crystal	symmetry	case	method	fundamental gap from one-shot GW on top of r2SCAN with SOC included [eV]	CBM exchange splitting Δ$_{ex}$ (G₀W₀/r²SCAN + SOC) [eV]	onset of unoccupied d states measured from the conduction band bottom (G0W0+SOC, r2SCAN starting point) [eV]
Co3O4	Fd-3m	start: r²SCAN	spin-polarised G0W0@r2SCAN (with PBEsol+U's spin-orbit coupling added)	1.92	0.00	0.00
BaFe$_{2}$S$_{4}$ (barium iron sulfide)	I422	start: r²SCAN	spin-polarised G0W0@r2SCAN (with r2SCAN+U's spin-orbit coupling added)	2.17	0.00	0.00